Computed values

We ran r2SCAN on a-(HfO2)0.605(Al2O3)0.158(La2O3)0.158(TiO2)0.079 (remark: a learned potential made the glass) and found that its ε(0) is 19.3.
When a-(Al2O3)0.333(BaO)0.667 is calculated with r2SCAN (remark: a learned potential made the glass), the ε(0) is 12.1.